{"compound": "monoclinic (P21/c) HfO2 with Zr on 75% of the cation sites, with the dopants filling adjacent cation planes in turn, normal to the polar phase's a axis", "system": "stress-free, Zr24Hf8O64 cell", "method": "DFT-LDA", "remark": "not checked against measurements", "relative energy (polar Pca2_1 phase = 0) [meV per formula unit]": -41.8}
{"compound": "bare monoclinic HfO2(-111)", "system": "surface O atom (bonded to 2 Hf, and to Hf of the adsorbate; 0.1 Å above the adsorbate-free surface's top heavy atom) beside intact adsorbed HfCp(NMe2)3, coverage 0.76 per nm²", "method": "r2SCAN+rVV10", "length of the shortest oxygen–hafnium bond [Å]": 2.06, "distance from O to its farthest bonded Hf neighbor [Å]": 2.18, "O–Hf bond length to the adsorbate [Å]": 2.16}
{"compound": "CH₃NH₂(ads) on NiAl(110) with Al/Ni termination", "method": "rev-vdW-DF2", "remark": "this method missed its lab check on binding energies", "harmonic free energy of adsorption at 10 Pa and 200 °C [eV]": 0.17, "harmonic free energy of adsorption at 10 Pa and 300 °C [eV]": 0.41, "harmonic free energy of adsorption at 10 Pa and 400 °C [eV]": 0.65}
{"compound": "interstitial Ir in amorphous Ta₄N", "system": "atom relaxed after insertion at the largest voids, unweighted mean over sites", "method": "r2SCAN meta-GGA", "remark": "a learned potential made the glass", "Bader effective charge of Ir at the easiest hop's saddle, positive for electron loss [e]": -1.75, "QTAIM atomic volume of Ir at the saddle point of the hop with the smallest migration barrier [Å³]": 23.0, "Ir magnetic moment at the saddle point of the easiest hop [Bohr magnetons]": 0.0, "nearest-neighbour distance of Ir at the saddle point of the lowest-barrier hop [Å]": 2.40}
{"compound": "amorphous mixed oxide of indium, gallium and zinc in the atomic proportions 2:2:1", "system": "O atom (bonded to 1 In, 1 Ga and 1 Zn at 1.83 to 2.13 Å) (the lower in coupling of 2 such), quenched structure 1, no defects", "method": "r2SCAN meta-GGA", "remark": "such values missed their lab check; a learned potential made the glass", "NQCC C_Q for ¹⁷O [MHz]": 5.32, "quadrupolar asymmetry parameter ηQ": 0.63}
{"compound": "a-Si₃N₄ surface bearing 4.3 NH₂ groups and 4.3 NH groups per nm²", "system": "reaction MoOF4 → MoOF3* + F*, 10 Pa gas pressure, 1.16 nm² cell", "method": "transition-state theory on r2SCAN+rVV10", "remark": "this method missed its lab check on sticking probabilities; an electron probably moves on adsorption; its edge-sharing tetrahedra may be unusually reactive; one patch of a glass that a learned potential made; the slab has a lower form; with estimated vibrations", "log10 of the attempt frequency for reaction from the adsorbed state in s⁻¹ at 250 °C": 12.6, "log10 of the first-order rate constant for reaction of the adsorbed species, in s⁻¹, at 250 °C": 2.4}
{"compound": "O adatom on GaN(0001) with 3/4 of the top-layer Ga atoms capped by OH and 1/4 by H₂O", "system": "surface coverage 0.95 /nm²", "method": "r2SCAN+rVV10", "remark": "the slab has an unscreened polarization field; the surface is metastable, as it has a lower form; a bond of the surface opens", "Bader charge on the adsorbate (net, positive for electron loss) [e]": -0.88, "vacuum level shift ΔE_vac due to adsorption [eV]": 0.14, "absolute Hirshfeld spin moment of the adsorbate [Bohr magnetons]": 0.00}
{"compound": "CH₃-terminated amorphous SiO₂ (4.1 Si-CH₃ nm⁻²)", "system": "surface O atom (bonded to 2 Si, and to Hf of the adsorbate; 1.4 Å below the adsorbate-free surface's top heavy atom; one of 2 alike) beside intact adsorbed HfF4, at a coverage of 0.69/nm²", "method": "r2SCAN on r2SCAN+rVV10 geometries", "remark": "one small patch, and a learned potential made the glass", "ground-state Bader charge of O [e]": -1.61, "final-state partial charge on O from Bader analysis, including the charge of the core hole [e]": -0.93, "max–min spread in initial-state O 1s chemical shifts among like atoms [eV]": 0.18}